DFT results

compound & method & result \\
\hline
Rb2KAlF6 doped with trivalent chromium at an applied pressure of 8 GPa & VASP and PySCF (embedded CASSCF) & ⁴A_2 → ²E transition energy 2.443 eV; ΔE_Stokes of ⁴T_2 0.271 eV; emitted photon energy 1.831 eV \\
Cr3+-activated Cs2NaScCl6 & embedded-cluster CASCI(3,5) on r2SCAN orbitals & ⁴A_2 → ²E transition energy 1.724 eV; ⁴T_2 absorption 1.374 eV; emitted photon energy 1.048 eV \\